Calculated properties

Formula & Symmetry & Method & Incompressibility [GPa] \\
\hline
CaIr2GeSi & I4mm & r²SCAN & 141 \\
Ag3CrO6 & Cmc21 & r²SCAN & 51 \\